First-principles data

OH-terminated amorphous SiO₂ (4.1 OH nm⁻²), reaction O-H* + TaCl5 → O-TaCl4* + HCl, 1.45 nm² cell / r2SCAN+rVV10 (remark: one patch of a glass that a learned potential made; the saddle may be that of another motion; the slab has a lower form) / dTS(H–Cl) of the bond formed in the reaction: 1.29 Å / dTS(Ta–O) of the bond formed in the reaction: 1.92 Å / dTS(O–H) of the bond cleaved in the reaction: 2.29 Å / dTS(Ta–Cl) of the bond cleaved in the reaction: 4.30 Å / lower limit on the imaginary-mode wavenumber at the TS: 164 cm^-1 / ΔZPE‡ relative to the separated reactants: -0.12 eV
Cl-passivated Ge(001)-(2×1), reaction H(g) + Cl* → HCl(g) (abstraction by a radical) at a surface Ge atom, 2.56 nm² cell / r2SCAN+rVV10 / d(H–Cl) at the TS (bond formed): 1.96 Å / TS bond length of the Ge–Cl bond that is cleaved: 2.21 Å / lower bound on ν‡ (imaginary mode, absolute value): 431 cm^-1